DFT results

Within DFT (PBEsol), tetragonal (P42/nmc) ZrO2 with Al on 12.5% of the cation sites and Ta on 12.5% of the cation sites (stress-free, one quasi-random Zr24Al4Ta4O64 cell) (remark: not checked against measurements; the tetragonal cell is distorted, and is tetragonal only on average; the cell is held, and may deform if free) is found to have a mean optical permittivity of 5.37.